Computed values

crystal & symmetry & case & functional & theoretical electronic gap between occupied and empty levels [eV] \\
\hline
rhombohedral CuInSi2O6 & #146 & cadmium-on-copper substitution, 1 out of 4 & HSE06 & 0.000 \\
trigonal Hf2ZrTi2S10 & #156 & chlorine-on-sulfur substitution (site 8 of 10), 1 out of 30 & B1WC & 0.000 \\
Ga7AsSb6 & Imm2 & Ge substituting for Ga (site 3 of 4), 1 in 14 & r²SCAN & 0.000 \\
Zr2TiPd2Ni2As4 & P1 & neutral Ni-on-Zr antisite (11-fold site), 33-atom cell & HSE06 & 0.000 \\